DFT results

| Crystal | Space group | System | Theory | Remark | Result |
|---|---|---|---|---|---|
| Hf3ZrN2(102) | Pm | - | the study of adsorption in HSE06 (starting from r2SCAN's structures) | - | hydrogen adsorption energy calculated with the HSE06 hybrid functional -1.53 eV |
| tetragonal LaVO4(100) | I4_1/amd | - | the study of adsorption in HSE06 (starting from r2SCAN's structures) | - | hydrogen adsorption energy calculated with the HSE06 hybrid functional -0.17 eV |
| LiHf3N4(001) | I4/mmm | - | the study of adsorption in HSE06 (starting from r2SCAN's structures) | - | hydrogen adsorption energy calculated with the HSE06 hybrid functional -0.408 eV |
| MgZn3O4 | Pmn21 | (010) surface | the study of adsorption in HSE06 (starting from r2SCAN's structures) | at this coverage | hydrogen adsorption energy calculated with the HSE06 hybrid functional 0.319 eV |
| HfSb(001) | Cmcm | - | the study of adsorption in HSE06 (starting from r2SCAN's structures) | - | hydrogen adsorption energy calculated with the HSE06 hybrid functional -0.844 eV |
| Cu2PSe3(101) | Imm2 | - | the study of adsorption in HSE06 (starting from r2SCAN's structures) | - | hydrogen adsorption energy calculated with the HSE06 hybrid functional -0.78 eV |
| BaCu2Zn3(110) | Cmcm | - | the study of adsorption in HSE06 (starting from r2SCAN+rVV10's structures) | - | hydrogen adsorption energy calculated with the HSE06 hybrid functional -0.508 eV |
| YZr4N4(310) | I4/m | - | the study of adsorption in HSE06 (starting from r2SCAN's structures) | - | hydrogen adsorption energy calculated with the HSE06 hybrid functional -0.78 eV; chlorine adsorption energy calculated with the HSE06 hybrid functional -2.76 eV; E_ads(H) − E_ads(Cl) (HSE06) 1.98 eV |
| NaInSb | P-3m1 | (0001) surface | the study of adsorption in HSE06 (starting from r2SCAN's structures) | at this coverage | hydrogen adsorption energy calculated with the HSE06 hybrid functional 0.869 eV; HSE06 adsorption energy difference E_ads(H) − E_ads(CO) 0.95 eV |
| Zr5C4(0001) | R-3m | - | the study of adsorption in HSE06 (starting from r2SCAN's structures) | - | hydrogen adsorption energy calculated with the HSE06 hybrid functional -1.30 eV; chlorine adsorption energy calculated with the HSE06 hybrid functional -2.99 eV; E_ads(H) − E_ads(Cl) (HSE06) 1.69 eV |
| Hf2N(111) | P4_2/mnm | - | the study of adsorption in HSE06 (starting from r2SCAN's structures) | - | hydrogen adsorption energy calculated with the HSE06 hybrid functional -1.31 eV |
| Zr2O(11-22) | P312 | - | the study of adsorption in HSE06 (starting from r2SCAN's structures) | - | hydrogen adsorption energy calculated with the HSE06 hybrid functional -1.39 eV |
| DyAl2Si2(0001) | P-3m1 | - | the study of adsorption in HSE06 (starting from r2SCAN's structures) | - | hydrogen adsorption energy calculated with the HSE06 hybrid functional -0.261 eV |
| BaRh5P2(103) | Immm | - | the study of adsorption in HSE06 (starting from r2SCAN's structures) | - | hydrogen adsorption energy calculated with the HSE06 hybrid functional -0.82 eV; CO adsorption energy (HSE06) -2.147 eV; HSE06 adsorption energy difference E_ads(H) − E_ads(CO) 1.33 eV |
| Ga2SnTe | I-42d | (110) surface | the study of adsorption in HSE06 (starting from r2SCAN's structures) | at this coverage | hydrogen adsorption energy calculated with the HSE06 hybrid functional 0.16 eV |
| Ca2Cu17(10-11) | R-3m | - | the study of adsorption in HSE06 (starting from r2SCAN's structures) | - | hydrogen adsorption energy calculated with the HSE06 hybrid functional -0.424 eV |